BiNNi₃ (space group #194) by r2SCAN+rVV10 (remark: the magnetic order is undecided) => magnetic moment per atom 0.00 μB/atom
Ba₄In₂Mg₅P₈ (space group #70) by HSEsol => magnetic moment per atom 0.00 μB/atom